1. trigonal NaSrVF6 (space group P312, #149), neutral missing fluorine atom, simulation box of 27 atoms: r²SCAN net spin magnetic moment per cell 7 Bohr magnetons, maximum local spin moment 2.076 Bohr magnetons
2. NiAs-type TiS, cobalt substitutional on titanium, 1-in-18 replacement: HSEsol (remark: doubtful: the cells may be in different spin or electronic states, so their differences needn't come from the stated change) net spin magnetic moment per cell 4.922 Bohr magnetons
3. monoclinic ZnSnSi2O7 (space group C2/c, #15), gallium substitutional on zinc, 1-in-4 replacement: PBEsol net spin magnetic moment per cell 0.926 Bohr magnetons, maximum local spin moment 0.196 Bohr magnetons
4. cubic Ni2SiO4 (space group Fd-3m, #227), titanium substitutional on silicon, 1-in-4 replacement: PBEsol net spin magnetic moment per cell 16 Bohr magnetons, maximum local spin moment 1.561 Bohr magnetons
5. monoclinic Ga3Al5As8 (space group Pm, #6), neutral missing arsenic atom (site 3 of 8), simulation box of 32 atoms: TASK net spin magnetic moment per cell 1 Bohr magnetons, maximum local spin moment 0.112 Bohr magnetons
6. monoclinic Cu3V2O8 (space group P2_1/c, #14), fluorine substitutional on oxygen (site 1 of 4), 1-in-16 replacement: SOGGA11 (remark: not the ground state; doubtful: the moment doesn't fit the electron count, so bands are partly filled on this k-mesh) net spin magnetic moment per cell 4.388 Bohr magnetons, maximum local spin moment 0.581 Bohr magnetons
7. rhombohedral KNa2ScBr6 (space group R3, #146), neutral missing bromine atom (next to 1 Sc), simulation box of 40 atoms: MVS net spin magnetic moment per cell 1 Bohr magnetons, maximum local spin moment 0.338 Bohr magnetons
8. TiMn2O6 (space group P-31m), neutral O interstitial, 27-atom cell: PBEsol (remark: not the ground state) net spin magnetic moment per cell 18 Bohr magnetons, maximum local spin moment 2.442 Bohr magnetons
9. monoclinic LaTaO4 (space group P21/c), C substituting for O (site 3 of 4), 6.25% C: PBEsol net spin magnetic moment per cell 2 Bohr magnetons, maximum local spin moment 0.979 Bohr magnetons
10. trigonal Al6P3AsSb2 (space group P3m1, #156), mercury substitutional on aluminum (site 4 of 6), 1-in-18 replacement: r²SCAN (remark: doubtful: the moment doesn't fit the electron count, so bands are partly filled on this k-mesh) net spin magnetic moment per cell 0.556 Bohr magnetons, maximum local spin moment 0.066 Bohr magnetons
11. orthorhombic Mo2S3Te (space group Pmm2, #25), neutral missing molybdenum atom (site 4 of 4), simulation box of 24 atoms: r²SCAN (remark: doubtful: the moment doesn't fit the electron count, so bands are partly filled on this k-mesh) net spin magnetic moment per cell 2.854 Bohr magnetons, maximum local spin moment 0.296 Bohr magnetons
12. trigonal GeSi5C5Sn (space group P3, #143), boron substitutional on carbon (site 2 of 3), 1-in-30 replacement: PBEsol (remark: doubtful: the moment doesn't fit the electron count, so bands are partly filled on this k-mesh) net spin magnetic moment per cell 0.554 Bohr magnetons, maximum local spin moment 0.072 Bohr magnetons
13. triclinic HMnCl3 (space group P-1, #2), neutral missing chlorine atom (site 1 of 3), simulation box of 30 atoms: LDA (remark: not the ground state) net spin magnetic moment per cell 29 Bohr magnetons, maximum local spin moment 4.342 Bohr magnetons
14. Ac2MnNiO6 (space group C2/m), neutral Ni vacancy, 40-atom cell: PBEsol net spin magnetic moment per cell 16 Bohr magnetons, maximum local spin moment 2.546 Bohr magnetons
15. monoclinic CaZrTi2O7 (space group C2, #5), fluorine substitutional on oxygen (site 3 of 4), 1-in-21 replacement: r²SCAN net spin magnetic moment per cell 1 Bohr magnetons, maximum local spin moment 0.581 Bohr magnetons
16. monoclinic Cd4Hg4S5Te3 (space group Pm, #6), antimony substitutional on tellurium (site 1 of 3), 1-in-6 replacement: PBEsol (remark: doubtful: the moment doesn't fit the electron count, so bands are partly filled on this k-mesh) net spin magnetic moment per cell 0.667 Bohr magnetons, maximum local spin moment 0.146 Bohr magnetons